At the DFT-r2SCAN level, orthorhombic SrCu₂S₂ (Pnma) shows a Cu 3d PDOS per atom integrated over occupied states of 9.8, an occupied Cu 3d band centre relative to the VBM of -2.44 eV, a S 3p PDOS per atom integrated over occupied states of 5.2 and an occupied S 3p band centre relative to the VBM of -4.17 eV.